Computed values

low-cristobalite SiO2(101) (single-silanol coverage: 4.9 nm⁻²), band of the bend of NH bonded to C and Hf (mixed with the rock of CH3 bonded to N; the higher in wavenumber of 2 such; one mode per cell) at the reacting site after the step O-HfCl3* + MeNH2 → O-HfCl2(NHMe)* + HCl (earlier: HfCl4 binds at O-H and loses Cl as HCl), cell area 1.6 nm² | r2SCAN+rVV10 (remark: such values missed their lab check in r2SCAN+rVV10; the product may have lower forms) | harmonic wavenumber 1354 cm-1
pristine Mo(110) slab, band of the up-and-down vibration of H bonded to three Mo (mixed with the in-plane vibration of H bonded to three Mo; one mode per cell) at the reacting site before the step Et* + H* → C2H6 (earlier: C2H6 dissociates at a bond to H), cell area 1.1 nm² | GGA-PBEsol (remark: such values missed their lab check in r2SCAN+rVV10) | harmonic wavenumber 1126 cm-1
A-La2O3, nearest-neighbor N_{O}–Al_{La} pair, charge -1, at a 4-fold site of O, C1 but nearly Cs symmetry, local vibrational mode: the 3rd highest of 4 | HSE06 at r2SCAN's lattice (remark: its lab check passed, but had no case like this) | harmonic wavenumber 624 cm-1
hydroxyl-covered (0001) face of alpha-Al2O3 with 15.3 bridged OH groups/nm², band of the O-H stretch of hydrogen-bonded OH bonded to two Al and Hf (2 modes per cell) at the reacting site after the step O-H* + HfBr4 → O-HfBr3* + HBr, cell area 1.4 nm² | r2SCAN+rVV10 (remark: such values missed their lab check in r2SCAN+rVV10; the product may have lower forms) | harmonic wavenumber (intensity-weighted mean) 3369 cm-1 | harmonic wavenumber with D in place of H 2453 cm-1
GaN(10-10) surface with each top-layer Ga capped by one NH2 and each top-layer N by one H, band of the N-H stretch of weakly hydrogen-bonded NH bonded to three Ga (one mode per cell) at the reacting site after the step N-H* + SiMe3(NMe2) → N-SiMe3* + HNMe2, cell area 1.0 nm² | rev-vdW-DF2 (remark: the product may have lower forms) | harmonic wavenumber 3294 cm-1
amorphous InGaZnO4 surface with 6.9 OH groups per nm², band of the C-C stretch of CH3 bonded to C (mixed with the rock of CH3 bonded to C; skeletal bend at C bonded to three C and N; the highest in wavenumber of 4 such; 2 modes per cell) at the reacting site before the step O-SiH2(NHtBu)* + H2O → O-SiH2(OH)* + tBuNH2 (earlier: SiH2(NHtBu)2 binds at O-H and loses NHtBu as tBuNH2), cell area 1.2 nm² | rev-vdW-DF2 (remark: such values missed their lab check in r2SCAN+rVV10; one small patch, and a learned potential made the glass) | harmonic wavenumber (intensity-weighted mean) 1211 cm-1
H-terminated Si(110) (apart from the reaction site), band of the bend of SiH bonded to Ge and two Si (mixed with the bend of SiH bonded to three Si; 2 modes per cell) at the reacting site after the step SiHCl3(g) → SiHCl2* + Cl* (at two bonded surface atoms (bare Ge and bare Ge)), cell area 1.3 nm² | GGA-PBEsol (remark: the product may have lower forms) | harmonic wavenumber (intensity-weighted mean) 591 cm-1
pristine Ir(111) slab, gain peak (mostly the symmetric C-H stretch of CH3 bonded to Pt) in the infrared difference spectrum (after less before, reacting groups only, field normal to the surface, 20 cm-1 line width) of the step Pt(MeCp)Me3 → C9H15Pt* + H* (Pt(MeCp)Me3 dissociates at a C-H bond of the ring's methyl), cell area 1.0 nm² | r2SCAN+rVV10 (remark: such values missed their lab check in r2SCAN+rVV10; the product may have lower forms) | harmonic wavenumber 3017 cm-1
zinc-blende SiC, nearest-neighbor H_{i}–P_{Si} pair, 3C polytype, charge 0, C3v symmetry, local vibrational mode: the 2nd highest of 4 found about its light atoms | r²SCAN (remark: the defect has a further local mode, which wasn't calculated) | harmonic wavenumber 1387 cm-1 | harmonic wavenumber (D in place of the defect's H) 1041 cm-1
GaAs(110) (bare), band of the symmetric Si-C stretch of CH3 bonded to Si (one mode per cell) at the reacting site after the step SiMe3(NMe2) → SiMe3* + NMe2*, cell area 1.4 nm² | rev-vdW-DF2 (remark: the product may have lower forms) | harmonic wavenumber 608 cm-1
zinc-blende InP (F-43m), nearest-neighbor P_{In}–Mg_{In} pair, charge 0, C1 symmetry, local vibrational mode: the 4th highest of 12 found about its light atoms | r²SCAN (remark: further local modes may be missing; may lie within the host's longitudinal optical band) | harmonic wavenumber 353 cm-1 | harmonic wavenumber (²⁶Mg in place of ²⁴Mg at the defect's Mg) 351 cm-1
cubic BAs (F-43m), As on B's site next to interstitial H, charge +1, C3v symmetry, local vibrational mode: the highest of 2, mainly a stretch of As-H | r²SCAN (remark: the cell may be too small) | harmonic wavenumber 2061 cm-1 | harmonic wavenumber (64-site cell, one k-point) 2055 cm-1 | harmonic wavenumber (D in place of the defect's H) 1464 cm-1